formula & symmetry & case & functional & result \\
\hline
Sr5In2Bi6 & Pbam & - & r2SCAN+rVV10 & shear modulus 22 GPa; Young's modulus 53 GPa \\
tetragonal Al2La3O7 & I4/mmm, No. 139 & - & r2SCAN & shear modulus 107 GPa; Young's modulus 271 GPa \\
orthorhombic FeTaSi & Pnma, No. 62 & compare: elements & PBEsol & volume in PBEsol 13.04 Å³ per atom; formation energy in PBEsol -0.688 eV per atom; largest moment on an atom in PBEsol 0.00 μB \\
tetragonal SnAuCa2 & P4/mmm, No. 123 & - & r2SCAN & density 6.39 g/cm³; energy above competing phases 33 meV/atom; states at Fermi level 0.42 per eV per atom \\
YAlSe3 & P21/c & (100) surface & r2SCAN+rVV10 & ionization energy 6.73 eV \\
cubic Rh4GdSr & F-43m, No. 216 & - & r2SCAN & volume 18.3 Å³/atom \\
CuAu-I AlGaAs2 & - & - & r2SCAN & theoretical band gap 1.47 eV \\
trigonal Al2Cr3TiC2 & P3m1, No. 156 & (10-10) surface & r2SCAN & surface energy 1.95 J/m2 \\
triclinic Zr3HfO8 & P-1, No. 2 & - & r2SCAN & static permittivity 19.4 \\
Ag2BeSnS4 & I-4 & - & r2SCAN+rVV10 & density 4.68 g/cm³; energy above competing phases 18 meV/atom; cohesive energy 3.79 eV/atom \\
CaGaF5 & C2/c & (11-2) surface & r2SCAN & adsorption energy of CO by the try's functional -0.301 eV; length of the adsorbed CO's bond 1.122 Å \\
monoclinic Ca2Ba2P3 & C2/m, No. 12 & - & r2SCAN+rVV10 & elongation of the equilibrium shape 1.09; flatness of the equilibrium shape 1.045; share of the equilibrium shape on its main form of face 39 %; mean surface energy of the equilibrium shape 0.64 J/m²; formation energy of a 5 nm particle -1.125 eV per atom; sphericity of the equilibrium shape 0.87 \\
rhombohedral InCdSbTe & R3m, No. 160 & - & DD-r2SCANH with spin-orbit coupling & excess of the least direct gap over the band gap by DD-r2SCANH 0.00 eV \\
Ca7MnZr8(BO3)16 & R-3 & - & r2SCAN & energy of formation -3.12 eV/atom \\
rhombohedral ZnCd4Se5 & R3m, No. 160 & - & r2SCAN+rVV10 & density 5.56 g/cm³; energy above competing phases 18 meV/atom; cohesive energy 2.78 eV/atom \\
BaAl2Ge2 & Pnma & - & r2SCAN & mean energy of a set of vacancies 1.82 eV \\